Calculated properties

- amorphous SiO2 surface with a Si-CH3 density of 4.1 nm⁻², RuO4 adsorbed, 1.45 nm² cell: transition-state theory on HSE06-D3(BJ)//r²SCAN+rVV10 (remark: not checked against measurements; a lower, reacted state exists; one patch of a glass that a learned potential made; the slab may have a lower form) Arrhenius activation energy of molecular desorption at 250 °C 0.54 eV, log10 k_des (k_des in s⁻¹) for desorption of the intact molecule at 150 °C 8.8, log10 k_des (k_des in s⁻¹) for desorption of the intact molecule at 250 °C 10.1, log10 k_des (k_des in s⁻¹) for desorption of the intact molecule at 350 °C 10.9, log10 k_des (k_des in s⁻¹) for desorption of the intact molecule at 450 °C 11.5